Computed values

titanium interstitial embedded in the layer of an unsupported 1T-PtSe2 monolayer / HSE06 (remark: such sites, shapes and spins missed their lab check) / net spin moment (charge +2) 0.0 μB / distance from the Ti atom to its nearest neighbour, Se (charge +2) 2.38 Å / Bader charge of the Ti atom (charge +2) 1.71 e / net spin moment (charge +1) 1 μB / distance from the Ti atom to its nearest neighbour, Pt (charge +1) 2.36 Å / Bader charge of the Ti atom (charge +1) 1.76 e
single N atom on freestanding pristine 1L h-BN, landing-site geometry / HSE06-D3(BJ) on r²SCAN+rVV10 geometries / net spin moment 1 μB / calculated gap between the filled and empty levels at Γ (in a periodic sheet of 72 atoms) 3.17 eV
an adatom of Pt on free-standing monolayer 2H-MoTe2 / HSE06 (remark: the same atoms are lower as another defect; such sites, shapes and spins missed their lab check) / net spin moment (charge 0) 0.0 μB / distance from the Pt atom to its nearest neighbour, Te (charge 0) 2.53 Å / height of the Pt atom above the sheet's outer atomic plane (charge 0) 1.18 Å / Bader charge of the Pt atom (charge 0) -0.51 e / net spin moment (charge -1) 1 μB / distance from the Pt atom to its nearest neighbour, Te (charge -1) 2.53 Å
P_S point defect in unsupported puckered 2D SnS / HSE06 (remark: such sites, shapes and spins missed their lab check) / net spin moment (charge 0) 1 μB / distance from the P atom to its nearest neighbour, Sn (charge 0) 2.58 Å / Bader charge of the P atom (charge 0) -0.94 e / net spin moment (charge -1) 0.0 μB / distance from the P atom to its nearest neighbour, Sn (charge -1) 2.57 Å / Bader charge of the P atom (charge -1) -1.12 e
N on O's site with added H near the interface of amorphous Al2O3 on bixbyite In2O3(001), 0.1 Å into the bixbyite In2O3 from interface 1 / HSE06 (remark: one site in one model; the passivant doesn't stay bonded at the defect) / net spin moment (charge state +3) 1 μB / largest Hirshfeld spin of one atom, on O (charge state +3) 0.51 μB
N vacancy near the interface of SiO2 on the polar faces of GaN, 5.9 Å deep in GaN from interface 2, the N-polar (000-1) face of GaN in contact with SiO2, 4-fold Ga coordinated / HSE06 (remark: one site in one model) / net spin moment (charge state +1) 0.00 μB / shortest distance across the vacancy, Ga-Ga (charge state +1) 3.16 Å
extra H atom at an interstitial site near the amorphous HfO2/amorphous InGa3Zn2O8 interface, 6.0 Å inside a-HfO2 from interface 2, coordinated by 1 O (q = +1) or 2 Hf (q = -1) / HSE06 (remark: one site in one model) / net spin moment (charge state -1) 0.00 μB / length of the H atom's shortest bond, to Hf (charge state -1) 1.94 Å / intrinsic atomic orbital (IAO) charge of the H atom (charge state -1) -0.28 e
substitutional defect Te_S in an unsupported 1T-SnS2 sheet one monolayer thick / HSE06 (remark: such sites, shapes and spins missed their lab check) / net spin moment (charge 0) 0.0 μB / distance from the Te atom to its nearest neighbour, Sn (charge 0) 2.87 Å / Bader charge of the Te atom (charge 0) -0.43 e